* diamond cubic Si (Fd-3m), Bi on Si's site next to C on Si's site, charge 0, spin 1/2, about C3v symmetry: r2SCAN on HSE06 geometries total spin-up minus spin-down population of the Bi atoms 0.06 electrons, total spin-up minus spin-down population of the C atoms 0.30 electrons, total spin-up minus spin-down population of the Si atoms 0.64 electrons